PBEsol on HSE06 geometries run on 4H-carborundum (P6_3mc), (Be_Si–P_C) defect complex, 4H polytype, charge 0, spin 1/2, on the hexagonal site of Si and the quasi-cubic site of C, about C1 symmetry, nucleus: Be with 3 C at 1.81 to 1.85 Å and 1 P at 2.12 Å, part of the defect, 2.12 Å from the atom with the most spin finished: ⁹Be Fermi contact parameter = -5.64 MHz, ⁹Be anisotropic hyperfine parameter b (A∥ = a + 2b) = -0.71 MHz, ⁹Be quadrupole coupling constant = 1.23 MHz, spin-up minus spin-down electron count in the atom's Voronoi cell = 0.050 electrons